Simulation summary

Ti<sub>5</sub>Re<sub>4</sub>Zn in R-3m was studied in r2SCAN, where its average surface energy γ<sub>avg</sub> of the Wulff particle equals 2.65 J/m^2, its flatness of the crystal's equilibrium form equals 1.13, its degree of elongation of the equilibrium particle shape equals 1, its equilibrium morphology sphericity equals 0.96 and its E<sub>form</sub> (5 nm NP) equals -0.100 eV atom⁻¹.
L10 TiAl was studied in PBEsol, where its average surface energy γ<sub>avg</sub> of the Wulff particle equals 1.958 J/m^2, its flatness of the crystal's equilibrium form equals 1, its degree of elongation of the equilibrium particle shape equals 1.18, its equilibrium morphology sphericity equals 0.94 and its E<sub>form</sub> (5 nm NP) equals -0.159 eV atom⁻¹.
Within r²SCAN+rVV10, CoAsS in Pmn2<sub>1</sub> is found to have an average surface energy γ<sub>avg</sub> of the Wulff particle of 1.418 J/m^2.
Mg<sub>2</sub>Pd<sub>3</sub>Au in P2<sub>1</sub>/m was studied in r²SCAN+rVV10, where its average surface energy γ<sub>avg</sub> of the Wulff particle equals 1.541 J/m^2, its relative area of the most exposed facet family in the Wulff construction equals 27 %, its flatness of the crystal's equilibrium form equals 1.01, its degree of elongation of the equilibrium particle shape equals 1.01, its equilibrium morphology sphericity equals 0.94 and its E<sub>form</sub> (5 nm NP) equals -0.390 eV atom⁻¹.
stannite Cu<sub>2</sub>ZnSiTe<sub>4</sub> in I-42m was studied in r2SCAN, where its average surface energy γ<sub>avg</sub> of the Wulff particle equals 0.41 J/m^2, its relative area of the most exposed facet family in the Wulff construction equals 42 %, its flatness of the crystal's equilibrium form equals 1.107, its degree of elongation of the equilibrium particle shape equals 1, its equilibrium morphology sphericity equals 0.95 and its E<sub>form</sub> (5 nm NP) equals -0.143 eV atom⁻¹.
Within r2SCAN, Y<sub>2</sub>Zr<sub>2</sub>N<sub>3</sub> in Cm is found to have an average surface energy γ<sub>avg</sub> of the Wulff particle of 1.35 J/m^2, a relative area of the most exposed facet family in the Wulff construction of 65.7 %, a flatness of the crystal's equilibrium form of 1.03, a degree of elongation of the equilibrium particle shape of 1.07, an equilibrium morphology sphericity of 0.83 and an E<sub>form</sub> (5 nm NP) of -1.463 eV atom⁻¹.
Mn2Pt5Ge in Cmmm was studied in r2SCAN, where its average surface energy γ<sub>avg</sub> of the Wulff particle equals 1.58 J/m^2, its flatness of the crystal's equilibrium form equals 1.008, its degree of elongation of the equilibrium particle shape equals 1.02, its equilibrium morphology sphericity equals 0.92 and its E<sub>form</sub> (5 nm NP) equals -0.385 eV atom⁻¹.
ScTi2Sn in Cmcm was studied in PBEsol, where its average surface energy γ<sub>avg</sub> of the Wulff particle equals 1.38 J/m^2, its relative area of the most exposed facet family in the Wulff construction equals 41 %, its flatness of the crystal's equilibrium form equals 1.703, its degree of elongation of the equilibrium particle shape equals 1.01, its equilibrium morphology sphericity equals 0.87 and its E<sub>form</sub> (5 nm NP) equals -0.196 eV atom⁻¹.
Within r2SCAN, CdZn<sub>2</sub>O<sub>3</sub> in Cmc2<sub>1</sub> is found to have an average surface energy γ<sub>avg</sub> of the Wulff particle of 1.14 J/m^2, a relative area of the most exposed facet family in the Wulff construction of 25 %, a flatness of the crystal's equilibrium form of 1.012 and an E<sub>form</sub> (5 nm NP) of -1.365 eV atom⁻¹.
Within r2SCAN, NbGaSi in Fdd2 is found to have an average surface energy γ<sub>avg</sub> of the Wulff particle of 1.848 J/m^2, a relative area of the most exposed facet family in the Wulff construction of 37 %, a flatness of the crystal's equilibrium form of 1.12, a degree of elongation of the equilibrium particle shape of 1.04, an equilibrium morphology sphericity of 0.95 and an E<sub>form</sub> (5 nm NP) of -0.160 eV atom⁻¹.
SrPt<sub>3</sub>Cu<sub>2</sub> in P6/mmm (face: (0 0 1)) was studied in PBEsol, where its average surface energy γ<sub>avg</sub> of the Wulff particle equals 1.64 J/m^2, its relative area of the most exposed facet family in the Wulff construction equals 24 %, its flatness of the crystal's equilibrium form equals 1, its degree of elongation of the equilibrium particle shape equals 1.1, its equilibrium morphology sphericity equals 0.98 and its E<sub>form</sub> (5 nm NP) equals -0.278 eV atom⁻¹.
CaAuIn in Pnma was studied in r2SCAN, where its average surface energy γ<sub>avg</sub> of the Wulff particle equals 0.80 J/m^2, its relative area of the most exposed facet family in the Wulff construction equals 23 %, its flatness of the crystal's equilibrium form equals 1.15, its degree of elongation of the equilibrium particle shape equals 1.01, its equilibrium morphology sphericity equals 0.95 and its E<sub>form</sub> (5 nm NP) equals -0.616 eV atom⁻¹.
AgCd2AlTe4 in I-42m was studied in r²SCAN+rVV10, where its average surface energy γ<sub>avg</sub> of the Wulff particle equals 0.42 J/m^2, its relative area of the most exposed facet family in the Wulff construction equals 44 %, its flatness of the crystal's equilibrium form equals 1, its degree of elongation of the equilibrium particle shape equals 1, its equilibrium morphology sphericity equals 0.94 and its E<sub>form</sub> (5 nm NP) equals -0.348 eV atom⁻¹.
ScZrN2 in R-3m was studied in r2SCAN, where its average surface energy γ<sub>avg</sub> of the Wulff particle equals 1.477 J/m^2, its relative area of the most exposed facet family in the Wulff construction equals 100 %, its flatness of the crystal's equilibrium form equals 1, its degree of elongation of the equilibrium particle shape equals 1, its equilibrium morphology sphericity equals 0.81 and its E<sub>form</sub> (5 nm NP) equals -1.934 eV atom⁻¹.
Ti5NbC3 in C2/m was studied in r2SCAN, where its average surface energy γ<sub>avg</sub> of the Wulff particle equals 2.18 J/m^2, its flatness of the crystal's equilibrium form equals 1.01, its degree of elongation of the equilibrium particle shape equals 1, its equilibrium morphology sphericity equals 0.89 and its E<sub>form</sub> (5 nm NP) equals -0.456 eV atom⁻¹.
Within r2SCAN, CsNi<sub>2</sub>As<sub>2</sub> in C2/m is found to have an average surface energy γ<sub>avg</sub> of the Wulff particle of 0.45 J/m^2, a relative area of the most exposed facet family in the Wulff construction of 28 %, a flatness of the crystal's equilibrium form of 1.51, a degree of elongation of the equilibrium particle shape of 1.18, an equilibrium morphology sphericity of 0.87 and an E<sub>form</sub> (5 nm NP) of -0.385 eV atom⁻¹.
Sc<sub>4</sub>SbTe<sub>3</sub> in P6<sub>3</sub>/mmc was studied in r2SCAN, where its average surface energy γ<sub>avg</sub> of the Wulff particle equals 0.73 J/m^2, its relative area of the most exposed facet family in the Wulff construction equals 44 %, its flatness of the crystal's equilibrium form equals 1, its degree of elongation of the equilibrium particle shape equals 1.24, its equilibrium morphology sphericity equals 0.93 and its E<sub>form</sub> (5 nm NP) equals -1.158 eV atom⁻¹.
Ti<sub>2</sub>Ge in I4/mcm was studied in r²SCAN+rVV10, where its average surface energy γ<sub>avg</sub> of the Wulff particle equals 2.228 J/m^2, its flatness of the crystal's equilibrium form equals 1.11, its degree of elongation of the equilibrium particle shape equals 1, its equilibrium morphology sphericity equals 0.95 and its E<sub>form</sub> (5 nm NP) equals -0.353 eV atom⁻¹.
MnNi<sub>4</sub> in Cmmm was studied in r2SCAN, where its average surface energy γ<sub>avg</sub> of the Wulff particle equals 2.31 J/m^2, its flatness of the crystal's equilibrium form equals 1.01, its degree of elongation of the equilibrium particle shape equals 1.01, its equilibrium morphology sphericity equals 0.94 and its E<sub>form</sub> (5 nm NP) equals 0.043 eV atom⁻¹.
MgNb<sub>2</sub>Al<sub>4</sub> in I4/mmm was studied in r2SCAN, where its average surface energy γ<sub>avg</sub> of the Wulff particle equals 1.58 J/m^2, its relative area of the most exposed facet family in the Wulff construction equals 29 %, its flatness of the crystal's equilibrium form equals 1.13, its degree of elongation of the equilibrium particle shape equals 1, its equilibrium morphology sphericity equals 0.96 and its E<sub>form</sub> (5 nm NP) equals 0.053 eV atom⁻¹.
Ti5CuSn3 in P63/mcm was studied in PBEsol, where its average surface energy γ<sub>avg</sub> of the Wulff particle equals 1.69 J/m^2, its relative area of the most exposed facet family in the Wulff construction equals 48 %, its flatness of the crystal's equilibrium form equals 1, its degree of elongation of the equilibrium particle shape equals 1.06, its equilibrium morphology sphericity equals 0.94 and its E<sub>form</sub> (5 nm NP) equals -0.171 eV atom⁻¹.
Fe7Ni3 in P4/mmm was studied in r2SCAN, where its average surface energy γ<sub>avg</sub> of the Wulff particle equals 2.48 J/m^2, its relative area of the most exposed facet family in the Wulff construction equals 35 %, its flatness of the crystal's equilibrium form equals 1, its degree of elongation of the equilibrium particle shape equals 1.036, its equilibrium morphology sphericity equals 0.96 and its E<sub>form</sub> (5 nm NP) equals 0.184 eV atom⁻¹.
Ti3SnO in Cmcm was studied in LDA, where its average surface energy γ<sub>avg</sub> of the Wulff particle equals 1.69 J/m^2, its relative area of the most exposed facet family in the Wulff construction equals 48 %, its flatness of the crystal's equilibrium form equals 1.12, its degree of elongation of the equilibrium particle shape equals 1.13, its equilibrium morphology sphericity equals 0.92 and its E<sub>form</sub> (5 nm NP) equals -1.258 eV atom⁻¹.
Bi4O4Se3 in P4/mmm was studied in r²SCAN+rVV10, where its average surface energy γ<sub>avg</sub> of the Wulff particle equals 0.61 J/m^2, its relative area of the most exposed facet family in the Wulff construction equals 44 %, its flatness of the crystal's equilibrium form equals 1.01, its degree of elongation of the equilibrium particle shape equals 1, its equilibrium morphology sphericity equals 0.96 and its E<sub>form</sub> (5 nm NP) equals -0.891 eV atom⁻¹.